a NiB contact to Si(110) was studied in r²SCAN, where its interface energy E_int equals 0.39 J/m².

Within r2SCAN+rVV10, ZnTe(100)/InGaAs₂(001) [zincblende (100)], coincidence cell 4 (remark: not checked against measurements) is found to have an E_v(ZnTe) - E_v(InGaAs₂) of 0.14 eV and an E_c(ZnTe) - E_c(InGaAs₂) of 1.49 eV.

a Nb₆C₅ contact to c-BN(001) was studied in r2SCAN with HSE06 band edges (remark: this method failed its lab check), where its n-type SBH equals 3.07 eV and its p-type SBH equals 2.71 eV.

Within r²SCAN, an amorphous Hf₀.₈Si₀.₂O₂/Si gate stack (remark: a learned potential made the glass; this method failed its lab check) is found to have a volumetric mass density of the gate dielectric of 7.285 g/cm^3 and an optical dielectric constant of the insulator of 3.510.

CoOs on top of amorphous HfO₂ was studied in r2SCAN with HSE06 band edges (remark: a learned potential made the glass; doubtful), where its p-type SBH equals 3.424 eV.

YSb(100) on a BaAgP(101̄0) substrate was studied in r2SCAN+rVV10 with HSE06 band edges (remark: this method failed a lab check: a barrier's change between two metals on one substrate), where its n-type SBH equals 0.81 eV and its p-type SBH equals -0.07 eV.

Within r2SCAN+rVV10 with HSE06 band edges, YbIn(100) on a SmSF(001) substrate (remark: this method failed a lab check: a barrier's change between two metals on one substrate; 4f levels left out) is found to have an n-type SBH of -0.47 eV and a p-type SBH of 2.51 eV.

cubic CsPbBr₃(100)/YF₃(010) was studied in r2SCAN+rVV10 with HSE06 band edges, where its E_v(CsPbBr₃) - E_v(YF₃) equals 5.38 eV.

a Pd₃B contact to AlGaAs₂(110) was studied in r²SCAN, where its interface energy E_int equals 0.39 J/m².

P-3m1 La2O2S(0001) on P212121 GeF2(101) was studied in r2SCAN+rVV10 with HSE06 band edges, where its E_v(La₂O₂S) - E_v(GeF₂) equals 0.99 eV and its E_c(La₂O₂S) - E_c(GeF₂) equals -0.07 eV.

TbHg(110) on a Ca₂Ga₂O₅(010) substrate was studied in r2SCAN+rVV10, where its minimum interfacial distance equals 2.21 Å and its interfacial dipole equals 0.08 eV.

a ScAl₃ contact to InAlP₂(110) was studied in r2SCAN with HSE06 band edges (remark: this method failed its lab check), where its n-type SBH equals 0.77 eV and its p-type SBH equals 1.46 eV.

the polar orthorhombic hafnia-structured ZrO₂(210)–Cr(110) interface was studied in r2SCAN+rVV10 with HSE06 band edges, where its n-type SBH equals 1.64 eV.

Fm-3m LaSe(100) on C2/m TiO(20-1) was studied in r2SCAN+rVV10, where its work per unit area to separate the interface into two free surfaces equals 1.17 J/m², its minimum interfacial distance equals 2.49 Å and its work function of LaSe minus that of TiO equals -0.24 eV.

Nb₃B₄(001) on a BaF₂(110) substrate was studied in r2SCAN+rVV10, where its minimum interfacial distance equals 2.13 Å and its interfacial dipole equals 2.85 eV.

Within r2SCAN+rVV10, YB₂(101̄1) on an Ag₂O(110) substrate (remark: this method failed a lab check: work of separation) is found to have a work per unit area to separate the interface into two free surfaces of 4.46 J/m².

HfSr on amorphous Al2O3 was studied in r²SCAN (remark: a learned potential made the glass; this method failed a lab check: effective work function on HfO₂), where its effective work function (EWF) equals 3.271 eV.

Within r2SCAN+rVV10, TiH₂(112) on a monoclinic Ga₂O₃(100) substrate is found to have a minimum interfacial distance of 2.01 Å and an interfacial dipole of -0.69 eV.

ZrSi(111) on a Te(101̄0) substrate was studied in r2SCAN+rVV10 with HSE06 band edges (remark: this method failed a lab check: a barrier's change between two metals on one substrate), where its n-type SBH equals 0.42 eV and its p-type SBH equals -0.01 eV.

MoC(112̄0) on a β-W(110) substrate was studied in r2SCAN+rVV10, where its work per unit area to separate the interface into two free surfaces equals 5.49 J/m², its minimum interfacial distance equals 1.98 Å and its work function of MoC minus that of W equals 0.21 eV.

crystalline Ir₃Ta on top of amorphous HfSiO₄, interfacial oxygen 7 nm⁻² was studied in r²SCAN (remark: a learned potential made the glass; this method failed its lab check), where its effective work function (EWF) equals 5.560 eV.

ferroelectric orthorhombic ZrO₂(210) on an Al(111) substrate was studied in r2SCAN+rVV10 (remark: this method missed its lab check), where its bulk-crystal DC dielectric constant of the film material in the thickness direction equals 22.7 and its optical dielectric constant of the film's bulk crystal along the film normal equals 5.02.

Within r²SCAN, crystalline MoTiN₂ on top of amorphous HfSiO₄, interfacial oxygen 7 nm⁻² (remark: a learned potential made the glass) is found to have an electrode work function (WF) after interface cleavage of 5.948 eV.

Ca on top of amorphous HfO₂ was studied in r²SCAN (remark: a learned potential made the glass; this method failed a lab check: effective work function on HfO₂), where its effective work function (EWF) equals 3.220 eV.